formula & symmetry & case & method & remark & result \\
\hline
4H-SiC & - & Cl–Mg complex (Cl$_\text{C}$–Mg$_\text{Si}$), 4H polytype, charge +1, Cs symmetry, local vibrational mode: the only one, mostly of atoms other than the defect's Mg & r²SCAN & the structure may be metastable in r2SCAN; may lie within the host's longitudinal optical band & fraction of the mode's kinetic energy on a C atom 2.01 Å from the defect's Mg atom (larger fraction of 2 such atoms) 0.23; lesser of the fractional contributions to the mode kinetic energy from the 2 C neighbours 2.01 Å away from the Mg of the defect 0.23 \\
zinc blende GaAs & #216 & O–H complex (O$_\text{As}$–H$_\text{i}$), charge 0, C3v symmetry, local vibrational mode: the highest of 4, mainly a stretch of Ga-H & r²SCAN & the cell may be too small & mode kinetic energy fraction on the defect H 0.99; angle between ⟨111⟩ and the displacement of the defect H atom 0 deg \\
cubic diamond (C) & - & Ge–C complex (Ge$_\text{C}$–C$_\text{i}$), charge -2, Cs symmetry, local vibrational mode: the 5th highest of 5 found about its light atoms, mostly of atoms other than the defect's C & r²SCAN & the defect has a further local mode, which wasn't calculated & squared amplitude of the mode's normalized mass-weighted eigenvector on one C atom 1.38 Å from the defect's C 0.16; squared amplitude of the normalised mass-weighted eigenvector on a nearby C atom (highest value among 5 such atoms) 0.16; squared amplitude of the normalised mass-weighted eigenvector on a nearby C atom (2nd largest value among 5 such atoms) 0.14; squared amplitude of the mode's normalized mass-weighted eigenvector on one C atom 1.33 Å from the defect's C 0.09; squared amplitude of the mode's normalized mass-weighted eigenvector on one C atom 1.37 Å from the defect's C 0.07; fractional contribution of a nearby carbon atom to the kinetic energy of the mode (3rd highest of 5 such contributions) 0.05 \\
rutile GeO$_{2}$ & - & vacancy–H complex (Vac$_\text{O}$–H$_\text{i}$), charge +1, C2v symmetry, local vibrational mode: the 2nd highest of 3 & r²SCAN & the H fills the vacancy & mode kinetic energy fraction on the defect H 0.79; tilt of the defect H atom's oscillation direction away from the c-axis 6 deg \\